Simulation summary

InGaZnO$_{4}$ in the amorphous phase, O atom (neighbours Zn at 1.94 Å (which has 4 O), Zn at 1.95 Å (4 O), Zn at 2.06 Å (5 O), In at 2.51 Å (6 O); 3.32 Å from the defect) at an O vacancy (charge 0; the missing O was bonded to 2 In and 2 Zn; nearest metals In at 1.7 Å, Zn at 1.8 Å, In at 2.4 Å, Ga at 3.0 Å and Zn at 3.5 Å); LAK ΔSCF on r²SCAN geometries (remark: not checked against measurements; a learned potential made the glass; includes a lasting rearrangement of the glass); O 1s chemical shift in binding energy, referenced to the average of all O sites in the defect-free film: -0.72 eV